Sr2Ca2SbAsO (space group I4mm) by r2SCAN+rVV10 shifted to the HSE06 gap => theoretical onset energy in excess of the band gap Eg 0.06 eV, absorption threshold for vertical transitions at α = 10 μm⁻¹ 2.65 eV, optical absorption coefficient for vertical transitions at a wavelength of 589 nm 4.6 per μm, limiting efficiency of a 0.5-micrometre-thick solar cell based on the direct absorption spectrum 28.2 %
NpOF (space group Pmmn) by r2SCAN shifted to the HSE06 gap => theoretical onset energy in excess of the band gap Eg 0.08 eV, absorption threshold for vertical transitions at α = 10 μm⁻¹ 2.90 eV, optical absorption coefficient for vertical transitions at a wavelength of 589 nm 0.00 per μm, limiting efficiency of a 0.5-micrometre-thick solar cell based on the direct absorption spectrum 6.7 %
Na4Cd3Se5 (space group Pnma) by r2SCAN+rVV10 shifted to the HSE06 gap => theoretical onset energy in excess of the band gap Eg 0.04 eV, absorption threshold for vertical transitions at α = 10 μm⁻¹ 3.26 eV, optical absorption coefficient for vertical transitions at a wavelength of 589 nm 1.4 per μm, limiting efficiency of a 0.5-micrometre-thick solar cell based on the direct absorption spectrum 20.5 %
Mn3S4 (space group P-1) by r2SCAN shifted to the HSE06 gap => theoretical onset energy in excess of the band gap Eg 0.44 eV, absorption threshold for vertical transitions at α = 10 μm⁻¹ 1.34 eV, optical absorption coefficient for vertical transitions at a wavelength of 589 nm 24 per μm, limiting efficiency of a 0.5-micrometre-thick solar cell based on the direct absorption spectrum 17.4 %
Na2LiNi3O6 (space group P-1) by r2SCAN+U shifted to the HSE06 gap => theoretical onset energy in excess of the band gap Eg 0.21 eV, absorption threshold for vertical transitions at α = 10 μm⁻¹ 2.67 eV, optical absorption coefficient for vertical transitions at a wavelength of 589 nm 0.00 per μm, limiting efficiency of a 0.5-micrometre-thick solar cell based on the direct absorption spectrum 13.3 %
Ag4TeO5 (space group I4/m) by r2SCAN shifted to the HSE06 gap => theoretical onset energy in excess of the band gap Eg 0.14 eV, absorption threshold for vertical transitions at α = 10 μm⁻¹ 1.68 eV, optical absorption coefficient for vertical transitions at a wavelength of 589 nm 21 per μm, limiting efficiency of a 0.5-micrometre-thick solar cell based on the direct absorption spectrum 25.3 %
Ba2LuCu3O6 (space group P4/mmm) by r2SCAN shifted to the HSE06 gap => theoretical onset energy in excess of the band gap Eg 0.69 eV, absorption threshold for vertical transitions at α = 10 μm⁻¹ 3.71 eV, optical absorption coefficient for vertical transitions at a wavelength of 589 nm 0.00 per μm, limiting efficiency of a 0.5-micrometre-thick solar cell based on the direct absorption spectrum 2.1 %
RbNaAgBi (space group P2_1/m) by r2SCAN+rVV10 shifted to the HSE06 gap => theoretical onset energy in excess of the band gap Eg 0.31 eV, absorption threshold for vertical transitions at α = 10 μm⁻¹ 1.83 eV, optical absorption coefficient for vertical transitions at a wavelength of 589 nm 24 per μm, limiting efficiency of a 0.5-micrometre-thick solar cell based on the direct absorption spectrum 24.0 %